Compound  Space group  Case  Method  Remark  Result
Sn4Cd2Te5S  Cmmm  -  r2SCAN meta-GGA  -  density of electronic states g(E) within roughly 0.4 eV on either side of the Fermi level 0.154 states/eV per atom
Mg4Cd4S4TeSe3  I4/mmm  -  r²SCAN+D3(BJ)  -  volume 20.9 A^3/atom
RhClI2  -  selenium atom occupying an iodine lattice site in a sheet, site fraction 1/16  HSE12s  -  electron affinity (EA) 5.04 eV
trigonal germanium carbide  P3m1, no. 156  -  LAK  -  calculated max. energy gap near E_F 2.621 eV; calculated occupied-unoccupied gap 2.621 eV
hexagonal Al3PdSc3Si2  P-62m, no. 189  -  PET-OMAD-S (machine-learned potential)  -  lowest Γ-point phonon frequency excluding acoustic modes (imaginary reported as negative) 133.0 1/cm
monoclinic K2Rb2HClBr2  P2/m, no. 10  -  HSE06 hybrid DFT  -  alloy formation enthalpy from the P2/m parent compounds K4HClBr2 and Rb4HClBr2 8.816 meV atom⁻¹
rhombohedral Ga2Zn2SrBa2  R-3m, no. 166  -  optB88-vdW  -  calculated E_g 0.00 eV
tetragonal Pt5ZrSb  P4/mmm, no. 123  scandium atom occupying a zirconium lattice site, site fraction 1/4  r2SCAN meta-GGA  -  a-axis length 4.022 Å; c 7.623 Å; average distance from the impurity site to the 12 nearest atoms 2.831 Å; change in average atomic volume -0.559 %
trigonal Sn2ZrSe6  P-3m1, no. 164  phosphorus atom occupying a selenium lattice site (site 3 of 3), site fraction 1/24  HSE06+D3(BJ)  doubtful  net μ_spin per cell 1 μB
monoclinic Ta2ZrC3  C2/c, no. 15  -  HSE06 hybrid DFT  -  calculated E_g 0.00 eV
MoVPtSe6  -  neutral molybdenum-on-selenium antisite defect (next to 2 Mo and 1 Pt) in a sheet, pure-element reservoirs, 27-atom supercell  HSE06 hybrid DFT  doubtful: it includes the strain energy of another functional's geometry  defect formation energy 3.61 eV
trigonal Al2Ga4P3Sb3  P3m1, no. 156  lead atom occupying a gallium lattice site (site 2 of 4), site fraction 1/12  vdW-DF3-opt2  doubtful: it includes the strain energy of another functional's geometry  substitution energy E_sub 1.66 eV